| Compound | Symmetry | System | Functional | Result |
|---|---|---|---|---|
| LaNiGe2Si | I4mm | - | r2SCAN+rVV10 | calculated E_gap 0.00 eV |
| LaCrO4 | I41/a | - | vdW-DF2 | density of electronic states g(E) within roughly 0.4 eV on either side of the Fermi level 0.373 states/eV per atom; spin polarisation of the electronic states near the Fermi level 98.73 %; largest single-site spin moment (m_max) 0.860 μB |
| Pb2Sn2S3Se | R3m | - | PET-OMAD-S (machine-learned potential) | lowest optical phonon frequency at Γ (imaginary shown as negative) 37.41 cm⁻¹ |
| ReAl5 | Amm2 | - | DFT-PBEsol | density of electronic states g(E) within roughly 0.4 eV on either side of the Fermi level 0.219 states/eV per atom; highest Gamma-point phonon wavenumber of the calculated cell 432.0 cm⁻¹ |
| antiperovskite Co3InN | - | - | DFT-PBEsol | lowest optical phonon frequency at Γ (imaginary shown as negative) 162.8 cm⁻¹ |
| ZrTiTe6 | Pm | - | rVV10 | volume per atom 29.5 A^3/atom |
| ordered In0.25Ga0.75P0.75As0.25 | P3m1 | - | HISS | calculated E_gap 1.83 eV |
| TiSi4C5 | Imm2 | - | PET-OMAD-S (machine-learned potential) | G_VRH 108.5 GPa; Young's modulus E in the Hill approximation 275.5 GPa; Poisson's ratio (Voigt–Reuss–Hill average) 0.269; longitudinal acoustic velocity (polycrystalline average) 10.11 km/s; polycrystalline transverse sound velocity 5.681 km/s; Debye temperature from elastic constants 849.4 K |
| dititanium nitride | P-3m1 | constrained to the Hf2N lattice | DFT (r2SCAN) | avg. Fermi velocity v_F 2.262 10⁵ m/s |
| Ba2OPo | P4/nmm | - | PET-MAD-S 1.6 (machine-learned potential) | volume per atom 32.8 A^3/atom |
| niobium disulphide | R-3m | at a pressure of 0.5 GPa | BEEF-vdW | density of electronic states g(E) within roughly 0.2 eV on either side of the Fermi level 0.638 states/eV per atom; avg. Fermi velocity v_F 4.095 10⁵ m/s |
| Nb4Ti3Mo2 | P-3m1 | - | AM05 | density of electronic states g(E) within roughly 0.2 eV on either side of the Fermi level 1.435 states/eV per atom |